Calculated properties

* near-interface P_In in an Al2O3/InP(001) stack with an In-terminated InP surface, interface 1, upper (001) surface of InP, cation-terminated, adjoining Al2O3: site 0.9 Å within InP, bonded to 2 O + 2 P: DFT-HSE06 (remark: one site in one model; one charge is only metastable; includes a wider rearrangement of the stack; not converged with the cell's size; this method missed its lab check) defect level above the InP VBM for a change of charge from -1 to 0 with atoms frozen in the initial-state geometry 1.36 eV, reorganization energy in the final charge state, q = -1 → 0 0.37 eV, mass-weighted atomic displacement on charge capture or emission, ΔQ (0/-1) 3.6 amu^½ Å